Computed values

unsupported 2-cation-layer (001) slab cleaved from ferroelectric o-HfO2 (Pca21), polar c axis, 2 H2O adsorbed on each surface per 26 Å² cell, surfaces labeled by the as-cut polarization by r²SCAN on r²SCAN+rVV10 geometries (remark: not checked against measurements; the film left that phase as it relaxed, and what it became depends on the search) → surface excess energy per unit area relative to the parent crystal and gaseous H2O at 0 K, averaged over both sides -0.228 J/m^2, energy with respect to the bulk monoclinic (P21/c) phase and isolated H2O at 0 K -124.7 meV per cation
CH3 + O → CH2 + OH reaction with all species adsorbed on Ru(0001) by rev-vdW-DF2 (remark: this method missed its lab check) → reaction barrier referenced to the separately adsorbed reactants 1.50 eV
the aqueous cleavage of the Ge-Si bond of Ge(SiH3)(OH)2-SiH3 (a cluster model of SiGe) by F⁻ with NH4⁺, 3 further explicit waters, etchant at 1 mol/L, its parts already together, associative path by r²SCAN-D4/SMD//B3LYP-D4 (remark: this method missed its lab check) → ΔG of the product complex vs. separated reactants (25 °C) 0.6 kJ/mol
3C-silicon carbide [F-43m], Gd(Si) defect, charge -1, defect conc. 1E20 cm-3, w/o free-carrier scattering by PBEsol (partly with r²SCAN force constants) + T-matrix and Boltzmann transport (remark: the same calculation in r2SCAN missed its lab check on dopants that give free carriers; the defect's scattering is probably a little low; from a small supercell, whose images affect the defect strongly) → average phonon-defect scattering rate at 2 THz due to force-constant changes only 0.49 ns⁻¹, average phonon-defect scattering rate at 3 THz due to force-constant changes only 3.2 ns⁻¹, average phonon-defect scattering rate at 4 THz due to force-constant changes only 17 ns⁻¹, average phonon-defect scattering rate at 6 THz due to force-constant changes only 270 ns⁻¹, average phonon-defect scattering rate at 8 THz due to force-constant changes only 130 ns⁻¹, average phonon-defect scattering rate at 12 THz due to force-constant changes only 35 ns⁻¹
amorphous InGaO_x (In/Ga = 1/2), O atom (bonded to 1 In and 2 Ga; 3.73 Å from the defect) at an O vacancy (charge 0; the missing O was bonded to 2 In and 2 Ga; nearest metals Ga at 1.8 Å, In at 1.8 Å, Ga at 2.2 Å, In at 2.8 Å and Ga at 3.5 Å) by HSE06 on r²SCAN geometries (remark: such values missed their lab check; a learned potential made the glass; includes a lasting rearrangement of the glass) → ¹⁷O quadrupolar coupling constant C_Q 5.84 MHz
w-GaN:Sc with Sc at 50% of cation sites, (0001) film, in-plane biaxial strain +2%, a single quasi-random Ga24Sc24N48 configuration by PBEsol (remark: not checked against measurements) → clamped static relative permittivity perpendicular to the c axis 12.26, low-frequency dielectric constant for E ∥ c, clamped cell 20.66
orthorhombic ZrSi2 (zirconium disilicide) [Cmcm], Si(i) defect, in an interstitial hole (non-split), lowest formation energy among the sites found by r2SCAN → Ω_rel (supercell size: 96 sites) 14.8 Å^3, Bader charge of the Si interstitial -0.28 e
polar orthorhombic (Pca21) Hf0.5Zr0.5O2 with Ce on 6.25% of the cation sites, (111) film at -1% biaxial strain, one quasi-random Hf15Zr15Ce2O64 cell, lowest unconstrained path found for polarization reversal in 32 formula units by LDA (remark: not checked against measurements) → ferroelectric switching energy barrier 32.4 meV per formula unit